Relaxed structures from a DFT study of an adlayer of CH3CH(CH2)CH3 on Al-terminated D023-ZrAl3(110)

They can include metastable forms and reference structures, such as a clean host or a free molecule. Learned potentials proposed many of the starting structures, and made any amorphous part.

A slab (Al66C36H81Zr18), relaxed in rev-vdW-DF2 with the first 48 atoms held:
201
Lattice="12.1265 0 0 -0.2084 12.1247 0 0 0 27.5" pbc="T T F"
Al 6.063 0 6
Al 0.993 1.01 6
Al 8.05 2.021 6
Al 2.979 3.031 6
Al 10.036 4.042 6
Al 4.966 5.052 6
Al -0.104 6.062 6
Al 6.952 7.073 6
Al 1.882 8.083 6
Al 8.938 9.094 6
Al 3.869 10.104 6
Al 10.925 11.114 6
Al 3.529 0.505 7.417
Zr 10.662 1.439 7.417
Zr 5.437 2.602 7.417
Al 0.444 3.537 7.417
Al 7.502 4.546 7.417
Zr 2.508 5.481 7.417
Zr 9.41 6.644 7.417
Al 4.416 7.579 7.417
Al 11.474 8.588 7.417
Zr 6.481 9.523 7.417
Zr 1.256 10.685 7.417
Al 8.389 11.62 7.417
Al 6.063 0 8.834
Al 0.993 1.01 8.834
Al 8.05 2.021 8.834
Al 2.979 3.031 8.834
Al 10.036 4.042 8.834
Al 4.966 5.052 8.834
Al -0.104 6.062 8.834
Al 6.952 7.073 8.834
Al 1.882 8.083 8.834
Al 8.938 9.094 8.834
Al 3.869 10.104 8.834
Al 10.925 11.114 8.834
Zr 3.451 0.581 10.25
Al 10.584 1.516 10.25
Al 5.515 2.525 10.25
Zr 0.522 3.46 10.25
Zr 7.423 4.623 10.25
Al 2.43 5.558 10.25
Al 9.488 6.567 10.25
Zr 4.495 7.502 10.25
Zr 11.396 8.665 10.25
Al 6.403 9.599 10.25
Al 1.334 10.608 10.25
Zr 8.467 11.543 10.25
Al 6.075 0.004 11.498
Al -0.094 6.051 11.519
Al 0.98 0.991 11.614
Al 10.065 4.044 11.649
Al 6.972 7.097 11.617
Al 8.042 2.012 11.674
Al 1.838 8.078 11.705
Al 8.97 9.112 11.703
Al 3.851 10.085 11.679
Al 10.913 11.114 11.702
Al 2.961 3.023 11.777
Al 5.002 5.069 11.809
Zr 10.685 1.437 13.002
Zr 9.428 6.653 13.005
Zr 6.497 9.543 12.98
Zr 1.234 10.69 13.002
Zr 5.428 2.563 13.075
Zr 2.533 5.487 13.12
Al 3.553 0.347 13.157
Al 0.574 3.461 13.315
Al 7.498 4.526 13.397
Al 4.37 7.689 13.431
Al 11.336 8.771 13.396
Al 8.528 11.501 13.414
Al -0.084 6.081 14.12
Al 5.896 12.072 14.097
Al 0.952 0.982 14.301
Al 6.944 7.106 14.297
Al 10.14 4.021 14.401
Al 8.086 1.961 14.487
H 3.596 2.211 14.522
Al 1.799 8.068 14.568
Al 3.811 10.205 14.724
Al 8.916 9.062 14.758
Al 5.045 5.309 14.946
Al 10.811 11.411 15.032
C 3.887 2.563 15.548
H 4.945 2.932 15.526
Al 2.52 4.06 15.733
H 9.047 6.026 15.864
H 2.095 0.222 16.016
H -0.085 8.678 16.011
H 7.146 11.193 16.049
H 4.29 0.548 16.226
H 6.498 8.79 16.164
C 10.758 3.882 16.334
H 11.861 3.891 16.34
C 0.948 8.511 16.367
H 6.032 0.213 16.467
C 7.893 2 16.497
C 3.758 1.454 16.576
H 1.601 1.886 16.577
H 6.901 2.473 16.609
H 10.482 2.852 16.589
H 8.124 4.695 16.591
H 7.002 7.159 16.633
H 1.357 9.508 16.584
H 5.152 9.808 16.637
C 2.302 1.041 16.731
H 0.35 11.487 16.684
C 8.875 5.472 16.803
H 9.717 7.837 16.781
C 9.184 8.803 16.761
H 3.718 8.86 16.841
C 4.07 9.901 16.765
C 6.73 11.831 16.845
H 8.615 2.728 16.883
C 5.078 5.338 17.041
H 4.396 6.207 17.026
C 6.775 8.166 17.027
C 11.447 11.21 16.967
H 9.893 9.548 17.122
H 11.522 10.128 17.086
H 8.946 0.272 17.206
H 4.43 4.467 17.209
C 7.949 0.725 17.34
C 10.172 4.894 17.331
H 0.447 6.698 17.344
H 1.225 5.238 17.411
H 10.887 5.734 17.419
H 8.445 6.167 17.523
H 2.925 6.98 17.457
C 0.89 7.667 17.635
H 6.388 11.171 17.643
H 2.058 0.636 17.714
H 11.963 1.671 17.717
H 5.452 2.128 17.703
C 1.885 4.393 17.653
H 5.893 8.064 17.668
C 7.98 8.781 17.711
C 4.39 1.934 17.87
H 7.721 9.832 17.905
H 4.272 11.663 17.935
H 10.233 1.449 17.961
H 2.796 4.885 18.028
H 1.716 10.784 18.017
C 3.916 10.647 18.118
H 3.929 2.87 18.196
H 6.992 3.585 18.248
H 6.768 6.127 18.184
C 2.267 7.425 18.211
C 11.217 1.183 18.354
C 5.905 5.483 18.356
H 11.06 8.272 18.41
C 11.225 11.813 18.37
H 0.276 3.283 18.529
H 2.719 8.366 18.529
H 4.297 1.22 18.7
H 9.094 3.612 18.719
C 9.909 4.344 18.742
C -0.018 8.244 18.729
H 9.213 11.021 18.723
C 7.734 0.977 18.845
C 2.524 10.766 18.753
C 1.2 3.743 18.887
H 5.878 9.985 18.95
H 0.056 11.653 18.906
H 6.746 1.41 19.04
C 6.444 4.197 18.968
H 0.289 9.261 19.002
H 2.24 6.763 19.08
H 4.686 7.145 19.133
H 8.657 7.155 19.06
C 8.259 8.178 19.102
H 2.179 1.775 19.156
H 10.779 3.855 19.181
C 4.824 10.088 19.236
C 10.177 11.113 19.234
H 8.487 1.66 19.261
H 7.792 0.035 19.411
H 11.296 1.602 19.37
H 5.635 3.59 19.4
H 9.602 5.156 19.422
H 0.204 5.627 19.446
C 5.066 6.166 19.447
H 2.319 9.935 19.441
H 2.465 11.679 19.369
H 10.506 10.108 19.518
H 0.037 7.632 19.644
H 4.477 9.1 19.572
C 1.952 2.69 19.705
H 4.199 5.542 19.72
H 7.334 8.152 19.701
H 8.991 8.783 19.651
H 7.133 4.444 19.79
C 0.798 4.828 19.904
H 2.899 3.092 20.104
H 4.785 10.759 20.111
H 10.012 11.683 20.162
H 1.692 5.277 20.366
H 5.672 6.31 20.357
H 1.335 2.403 20.572
H 0.2 4.391 20.72

A slab (Al66C36H81Zr18), relaxed in rev-vdW-DF2 with the first 48 atoms held:
201
Lattice="12.1265 0 0 -0.2084 12.1247 0 0 0 27.5" pbc="T T F"
Al 6.063 0 6
Al 0.993 1.01 6
Al 8.05 2.021 6
Al 2.979 3.031 6
Al 10.036 4.042 6
Al 4.966 5.052 6
Al -0.104 6.062 6
Al 6.952 7.073 6
Al 1.882 8.083 6
Al 8.938 9.094 6
Al 3.869 10.104 6
Al 10.925 11.114 6
Al 3.529 0.505 7.417
Zr 10.662 1.439 7.417
Zr 5.437 2.602 7.417
Al 0.444 3.537 7.417
Al 7.502 4.546 7.417
Zr 2.508 5.481 7.417
Zr 9.41 6.644 7.417
Al 4.416 7.579 7.417
Al 11.474 8.588 7.417
Zr 6.481 9.523 7.417
Zr 1.256 10.685 7.417
Al 8.389 11.62 7.417
Al 6.063 0 8.834
Al 0.993 1.01 8.834
Al 8.05 2.021 8.834
Al 2.979 3.031 8.834
Al 10.036 4.042 8.834
Al 4.966 5.052 8.834
Al -0.104 6.062 8.834
Al 6.952 7.073 8.834
Al 1.882 8.083 8.834
Al 8.938 9.094 8.834
Al 3.869 10.104 8.834
Al 10.925 11.114 8.834
Zr 3.451 0.581 10.25
Al 10.584 1.516 10.25
Al 5.515 2.525 10.25
Zr 0.522 3.46 10.25
Zr 7.423 4.623 10.25
Al 2.43 5.558 10.25
Al 9.488 6.567 10.25
Zr 4.495 7.502 10.25
Zr 11.396 8.665 10.25
Al 6.403 9.599 10.25
Al 1.334 10.608 10.25
Zr 8.467 11.543 10.25
Al 6.081 0.002 11.511
Al -0.095 6.047 11.527
Al 0.99 0.992 11.612
Al 10.059 4.03 11.646
Al 6.969 7.097 11.613
Al 8.043 2.013 11.677
Al 1.833 8.08 11.714
Al 8.972 9.11 11.705
Al 3.868 10.087 11.674
Al 10.909 11.116 11.708
Al 2.962 3.029 11.766
Al 4.997 5.071 11.814
Zr 10.691 1.452 12.985
Zr 9.42 6.626 12.995
Zr 6.512 9.537 12.999
Zr 1.25 10.686 12.999
Zr 5.419 2.559 13.078
Zr 2.514 5.506 13.113
Al 3.607 0.299 13.17
Al 0.573 3.448 13.331
Al 11.355 8.713 13.328
Al 7.497 4.503 13.391
Al 4.327 7.724 13.436
Al 8.555 11.512 13.386
Al -0.095 6.072 14.134
Al 5.944 12.083 14.122
Al 1.019 0.934 14.298
Al 6.927 7.077 14.281
Al 10.138 4.002 14.411
Al 8.075 1.949 14.539
H 3.526 2.219 14.467
Al 1.718 8.125 14.636
Al 8.945 9.013 14.727
Al 4.01 10.194 14.8
Al 11.043 11.129 14.76
Al 4.95 5.355 14.918
C 3.802 2.549 15.504
H 4.847 2.959 15.491
Al 2.447 4.06 15.695
H 9.014 6 15.82
H 11.815 8.574 16.028
H 4.287 0.548 16.172
H 7.351 11.438 16.155
H 10.342 0.662 16.266
H 1.551 1.711 16.328
H 6.531 9.199 16.318
H 1.876 12.102 16.297
H 11.721 3.72 16.422
C 10.623 3.791 16.371
C 0.728 8.609 16.399
C 3.717 1.43 16.525
C 7.732 2.144 16.548
H 6.71 2.558 16.504
H 6.038 0.144 16.598
H 8.019 4.751 16.578
H 6.944 7.491 16.57
H 0.924 9.684 16.575
H 9.393 11.248 16.649
C 10.367 11.746 16.563
C 2.275 0.968 16.74
H 10.258 2.793 16.653
H 9.706 7.703 16.722
C 9.319 8.734 16.717
C 8.808 5.49 16.776
H 2.768 9.545 16.817
H 8.371 2.959 16.891
H 4.304 6.375 16.927
H 4.388 8.956 16.914
C 3.804 9.887 16.855
C 4.94 5.471 16.991
H 10.166 9.363 17.004
C 6.808 11.929 16.981
C 6.847 8.469 17.081
H 4.242 4.654 17.231
H 0.907 5.161 17.222
C 10.081 4.866 17.325
H 10.833 5.678 17.38
H 0.392 6.8 17.432
H 2.878 7.246 17.421
C 7.811 0.974 17.53
H 12.049 1.658 17.539
H 8.404 6.232 17.464
H 8.86 0.665 17.553
H 5.396 2.179 17.63
C 1.709 4.481 17.555
C 0.801 7.791 17.691
C 8.162 8.886 17.722
H 6.596 11.164 17.729
H 1.997 0.905 17.794
C 4.34 1.969 17.799
H 6.036 8.349 17.805
H -0.069 11.217 17.829
H 2.511 5.175 17.852
H 8.079 9.962 17.943
H 4.355 11.707 17.91
C 11.105 11.764 17.925
H 6.68 6.256 18.037
H 3.859 2.911 18.074
H 6.837 3.718 18.186
C 2.205 7.586 18.216
C 3.964 10.722 18.172
C 11.612 1.068 18.349
C 5.806 5.644 18.268
H 1.767 11 18.261
H 10.677 1.571 18.643
H 0.286 3.257 18.609
H 11.004 8.281 18.598
H 2.615 8.512 18.622
H 4.255 1.29 18.658
H 8.957 3.678 18.75
C 9.817 4.357 18.749
C -0.057 8.346 18.831
C 1.159 3.861 18.876
C 6.312 4.356 18.899
H 5.947 10.011 18.919
H 10.07 10.096 18.901
C 2.634 10.943 18.926
C 7.469 1.24 19.011
H 2.216 6.849 19.023
H 8.528 7.127 19.029
H 4.634 7.348 19.012
H 0.195 9.395 19.033
C 8.35 8.208 19.097
C 10.331 11.135 19.086
H 0.162 1.092 19.218
H 6.434 1.551 19.188
H 10.668 3.812 19.164
C 4.918 10.172 19.249
H 2.328 2.025 19.282
H 5.482 3.78 19.334
H 0.018 5.697 19.325
H 9.406 11.696 19.283
H 8.128 2.004 19.446
H 9.58 5.189 19.433
C 5.018 6.383 19.357
H 2.672 11.87 19.523
H 7.627 0.311 19.585
H 2.441 10.13 19.64
C 2.076 2.986 19.735
H 7.007 4.592 19.72
H 4.156 5.78 19.687
H 7.446 8.353 19.711
H 9.192 8.631 19.66
H 4.546 9.222 19.661
C 0.663 4.968 19.826
H 0.12 7.783 19.762
H 3.018 3.505 19.981
H 10.938 11.168 20.006
H 4.958 10.891 20.085
H 5.657 6.561 20.238
H 1.513 5.505 20.275
H 1.57 2.769 20.69
H 0.089 4.527 20.657

A slab (Al66C36H81Zr18), relaxed in rev-vdW-DF2 with the first 48 atoms held:
201
Lattice="12.1265 0 0 -0.2084 12.1247 0 0 0 27.5" pbc="T T F"
Al 6.063 0 6
Al 0.993 1.01 6
Al 8.05 2.021 6
Al 2.979 3.031 6
Al 10.036 4.042 6
Al 4.966 5.052 6
Al -0.104 6.062 6
Al 6.952 7.073 6
Al 1.882 8.083 6
Al 8.938 9.094 6
Al 3.869 10.104 6
Al 10.925 11.114 6
Al 3.529 0.505 7.417
Zr 10.662 1.439 7.417
Zr 5.437 2.602 7.417
Al 0.444 3.537 7.417
Al 7.502 4.546 7.417
Zr 2.508 5.481 7.417
Zr 9.41 6.644 7.417
Al 4.416 7.579 7.417
Al 11.474 8.588 7.417
Zr 6.481 9.523 7.417
Zr 1.256 10.685 7.417
Al 8.389 11.62 7.417
Al 6.063 0 8.834
Al 0.993 1.01 8.834
Al 8.05 2.021 8.834
Al 2.979 3.031 8.834
Al 10.036 4.042 8.834
Al 4.966 5.052 8.834
Al -0.104 6.062 8.834
Al 6.952 7.073 8.834
Al 1.882 8.083 8.834
Al 8.938 9.094 8.834
Al 3.869 10.104 8.834
Al 10.925 11.114 8.834
Zr 3.451 0.581 10.25
Al 10.584 1.516 10.25
Al 5.515 2.525 10.25
Zr 0.522 3.46 10.25
Zr 7.423 4.623 10.25
Al 2.43 5.558 10.25
Al 9.488 6.567 10.25
Zr 4.495 7.502 10.25
Zr 11.396 8.665 10.25
Al 6.403 9.599 10.25
Al 1.334 10.608 10.25
Zr 8.467 11.543 10.25
Al 12.012 6.054 11.491
Al 5.85 12.119 11.476
Al 10.032 4.032 11.649
Al 6.974 7.091 11.627
Al 1.006 1.031 11.718
Al 8.041 2.004 11.659
Al 3.011 3.032 11.732
Al 1.846 8.098 11.653
Al 8.96 9.114 11.702
Al 3.853 10.123 11.705
Al 10.915 11.129 11.702
Al 5.02 5.076 11.783
Zr 10.67 1.431 13
Zr 5.476 2.564 13.031
Zr 9.419 6.651 12.987
Zr 6.505 9.511 13.038
Zr 1.209 10.731 13.036
Zr 2.534 5.488 13.059
Al 3.437 0.559 13.319
Al 0.5 3.467 13.322
Al 7.543 4.517 13.308
Al 4.358 7.669 13.311
Al 11.291 8.781 13.372
Al 8.573 11.468 13.478
Al 5.876 12.06 14.038
Al 12.011 6.093 14.077
Al 6.902 7.021 14.31
Al 10.095 4.043 14.416
Al 1.729 8.155 14.379
Al 8.112 1.887 14.492
Al 2.969 3.089 14.632
Al 0.946 1.094 14.704
Al 3.872 10.144 14.668
Al 8.855 8.985 14.831
Al 11.022 11.203 14.966
Al 4.57 5.597 15.25
H 5.145 3.287 15.73
H 3.87 0.398 15.925
H 5.631 0.715 15.885
H -0.127 8.616 16.045
H 8.389 5.731 16.082
H 2.709 6.465 16.068
C 0.901 8.28 16.232
C 4.182 3.01 16.26
C 7.706 2.373 16.415
H 6.648 2.638 16.35
H 8.204 3.344 16.412
H 1.228 3.885 16.391
C 10.446 4.019 16.39
H 11.537 3.97 16.361
H 5.065 8.901 16.434
C 4.747 0.613 16.548
H 3.356 8.572 16.51
H 0.288 6.261 16.591
C 4.09 9.383 16.594
H 10.532 0.647 16.654
C 1.35 1.219 16.703
H 10.119 3.033 16.748
H 9.552 7.57 16.704
C 9.444 8.66 16.746
H 1.422 9.117 16.718
H 2.432 1.325 16.766
H 3.948 3.937 16.808
H 6.908 9.773 16.79
H 1.139 0.166 16.936
H 10.462 9.046 16.851
H 9.377 11.329 16.851
C 10.414 11.687 16.868
H 7.343 11.817 16.874
H 6.376 6.103 16.956
H 10.624 6.012 17.125
C 2.333 6.484 17.108
C 0.933 7.022 17.089
C 8.573 5.527 17.152
C 5.308 5.973 17.181
H 4.728 11.891 17.196
C 4.623 1.928 17.273
H 4.941 6.997 17.333
C 1.253 3.568 17.448
C 10.018 5.12 17.357
H 11.728 2.194 17.479
H 7.874 4.743 17.455
H 2.394 5.476 17.497
H 6.756 8.134 17.457
H 5.639 2.217 17.558
H 2.53 11.457 17.583
C 8.057 1.648 17.72
H 9.155 1.572 17.722
C 0.679 2.189 17.687
H 8.329 6.432 17.711
H 2.985 7.124 17.703
C 7.134 9.145 17.665
C 7.507 0.232 17.831
H 2.301 3.536 17.752
H 0 9.706 17.927
H 0.748 4.335 18.046
C 8.614 9.112 17.957
C 4.032 9.939 18.037
H 0.021 0.065 18.226
H 6.467 0.247 18.172
H 8.918 10.142 18.161
H 4.896 10.606 18.175
H 5.531 4.135 18.322
C 2.758 10.707 18.343
C 11.056 11.562 18.277
H 1.915 10.012 18.388
C 5.267 5.181 18.543
C 0.451 7.184 18.535
H 6.585 9.541 18.529
H 2.969 1.327 18.612
C 3.955 1.78 18.641
H 11.514 7.438 18.592
H 7.851 11.78 18.578
C 11.578 10.208 18.724
C 10.272 4.747 18.828
H 3.117 4.679 18.909
C 7.66 2.39 19.014
H 7.882 3.46 18.987
H 1.018 7.981 19.039
H 4.99 8.178 18.977
H 9.816 3.779 19.068
H 11.34 4.66 19.056
H 0.617 6.258 19.108
H 10.784 9.546 19.065
C 0.824 1.948 19.228
H 6.588 2.282 19.234
H 3.894 2.736 19.171
H 7.337 5.665 19.178
C 4.176 8.885 19.151
H 10.097 1.023 19.294
H 4.591 1.114 19.251
H 3.243 8.317 19.281
C 8.823 8.336 19.279
H 2.816 11.205 19.324
C 3.969 5.178 19.37
H 8.141 7.483 19.357
H 9.841 7.952 19.416
H 1.077 0.916 19.509
H 9.852 5.501 19.515
C 10.237 12.121 19.455
C 6.316 5.691 19.554
H 3.661 6.2 19.629
H 0.134 10.344 19.579
H 12.007 2.204 19.729
H 1.597 2.597 19.661
H 9.371 11.489 19.696
H 8.197 1.959 19.876
H 6.088 6.72 19.87
H 8.599 8.994 20.137
H 4.373 9.393 20.111
H 4.164 4.653 20.319
H 11.081 0.005 20.356
H 6.287 5.062 20.458

A slab (Al66C36H81Zr18), relaxed in rev-vdW-DF2 with the first 48 atoms held:
201
Lattice="12.1265 0 0 -0.2084 12.1247 0 0 0 27.5" pbc="T T F"
Al 6.063 0 6
Al 0.993 1.01 6
Al 8.05 2.021 6
Al 2.979 3.031 6
Al 10.036 4.042 6
Al 4.966 5.052 6
Al -0.104 6.062 6
Al 6.952 7.073 6
Al 1.882 8.083 6
Al 8.938 9.094 6
Al 3.869 10.104 6
Al 10.925 11.114 6
Al 3.529 0.505 7.417
Zr 10.662 1.439 7.417
Zr 5.437 2.602 7.417
Al 0.444 3.537 7.417
Al 7.502 4.546 7.417
Zr 2.508 5.481 7.417
Zr 9.41 6.644 7.417
Al 4.416 7.579 7.417
Al 11.474 8.588 7.417
Zr 6.481 9.523 7.417
Zr 1.256 10.685 7.417
Al 8.389 11.62 7.417
Al 6.063 0 8.834
Al 0.993 1.01 8.834
Al 8.05 2.021 8.834
Al 2.979 3.031 8.834
Al 10.036 4.042 8.834
Al 4.966 5.052 8.834
Al -0.104 6.062 8.834
Al 6.952 7.073 8.834
Al 1.882 8.083 8.834
Al 8.938 9.094 8.834
Al 3.869 10.104 8.834
Al 10.925 11.114 8.834
Zr 3.451 0.581 10.25
Al 10.584 1.516 10.25
Al 5.515 2.525 10.25
Zr 0.522 3.46 10.25
Zr 7.423 4.623 10.25
Al 2.43 5.558 10.25
Al 9.488 6.567 10.25
Zr 4.495 7.502 10.25
Zr 11.396 8.665 10.25
Al 6.403 9.599 10.25
Al 1.334 10.608 10.25
Zr 8.467 11.543 10.25
Al 6.046 0.008 11.458
Al 10.043 4.053 11.524
Al 8.893 9.049 11.612
Al 3.893 10.119 11.582
Al 0.985 1.013 11.726
Al 8.03 2.048 11.694
Al 2.974 3.016 11.697
Al 4.965 5.089 11.692
Al -0.073 6.048 11.679
Al 1.912 8.083 11.669
Al 6.906 7.059 11.791
Al 10.907 11.062 11.781
Zr 10.639 1.456 13.016
Zr 5.423 2.682 12.973
Zr 2.56 5.426 13.047
Zr 6.461 9.587 13.046
Zr 9.391 6.654 13.103
Zr 1.283 10.712 13.064
Al 4.389 7.543 13.196
Al 7.41 4.628 13.335
Al 8.443 11.622 13.349
Al 3.392 0.664 13.399
Al 0.58 3.433 13.376
Al 11.558 8.582 13.392
Al 6.093 0.193 13.985
Al 10.057 4.033 14.123
Al 3.913 10.167 14.23
Al 9.048 9.153 14.277
Al -0.054 6.004 14.449
Al 8.068 2.071 14.509
Al 1.949 8.119 14.551
Al 5.044 5.035 14.714
Al 0.714 1.059 14.777
Al 3.111 3.023 14.879
Al 10.742 11.197 14.891
H 6.415 9.487 15.292
C 5.441 9.954 15.642
Al 8.262 6.874 15.7
H 7.882 11.258 15.793
H 1.582 10.847 16.023
H 5.097 6.938 16.237
H 5.032 9.125 16.24
H 5.425 12.092 16.17
H 6.962 3.329 16.34
C 7.513 2.374 16.43
H 1.486 5.397 16.383
C 0.391 5.525 16.371
H 4.054 1.294 16.468
H -0.031 4.516 16.527
C 4.954 5.881 16.544
C 2.486 8.16 16.532
H 3.582 8.216 16.497
H 11.445 9.505 16.515
H 3.279 10.693 16.456
H 4.882 2.827 16.621
H 9.738 4.077 16.601
H 3.851 5.813 16.615
H 10.135 6.05 16.579
C 5.829 11.128 16.582
C 0.955 1.484 16.719
H 6.742 1.634 16.688
C 3.882 2.367 16.692
H 1.208 2.555 16.661
C 7.328 11.275 16.742
H 1.916 0.978 16.835
C 11.072 10.503 16.818
C 2.263 10.63 16.864
H 2.288 7.167 16.956
H 8.127 8.774 17.005
H -0.149 11.078 17.049
H 10.304 7.742 17.109
H 7.772 0.083 17.251
H 9.436 1.841 17.26
H 0.39 7.453 17.259
H 6.611 8.011 17.309
H 8.265 4.635 17.43
C 10.544 6.702 17.372
C 7.693 7.835 17.413
H 7.702 10.458 17.361
C 8.584 2.498 17.523
C 9.105 3.922 17.494
C -0.075 6.484 17.462
H 0.879 9.19 17.518
C 1.972 9.264 17.459
H 2.17 11.436 17.599
H 11.289 0.753 17.674
H 6.595 6.146 17.838
H 9.405 9.652 17.807
H 11.477 3.315 17.879
H 1.827 3.997 17.908
C 0.078 1.266 17.979
H 5.905 3.631 18.017
C 5.571 5.789 17.958
C 5.262 11.003 18.003
H 9.489 0.128 18.074
C 3.349 2.5 18.129
H 3.412 4.703 18.097
C 10.242 10.291 18.107
H 4.201 11.235 18.081
H 2.467 1.872 18.173
H 10.041 6.449 18.304
C 2.781 3.882 18.431
H 9.709 4.182 18.371
H 5.419 9.979 18.364
H 4.901 7.8 18.497
C 11.795 2.583 18.626
C 5.729 4.468 18.693
H 5.798 11.681 18.683
H 11.409 8.563 18.838
H 0.715 11.532 18.832
C 9.629 11.513 18.792
C 8.125 2.114 18.941
C 0.322 6.084 18.891
H 3.753 6.523 18.899
C 4.824 6.77 18.866
C 8.128 7.829 18.92
H 9.174 8.131 18.897
C 2.457 9.143 18.913
H 7.606 1.145 18.959
H 5.329 1.939 18.996
H 1.411 5.995 18.996
H 3.546 9.208 19.001
C 0.748 0.45 19.101
C 4.258 1.872 19.212
H 0.505 3.015 19.189
H 12.002 5.121 19.174
H 8.439 5.65 19.218
C 11.021 9.522 19.191
H 4.02 0.803 19.32
H 10.971 2.428 19.338
H 4.879 4.233 19.332
H 7.412 9.883 19.277
H 1.71 0.886 19.402
H 7.444 2.856 19.363
H 6.592 4.543 19.363
H 2.143 8.185 19.352
H 8.774 11.213 19.412
H 2.584 4.016 19.509
H 2.031 9.948 19.533
H 10.336 12 19.469
H 8.986 2.033 19.621
H -0.023 6.835 19.62
H 11.872 10.102 19.564
C 8.118 6.543 19.761
C 7.41 8.901 19.756
H 5.193 6.744 19.903
H 0.121 0.457 20.005
H 6.366 8.629 19.96
H 10.37 9.329 20.061
H 4.085 2.336 20.196
H 7.133 6.338 20.194
H 8.811 6.68 20.608
H 7.916 9.006 20.731
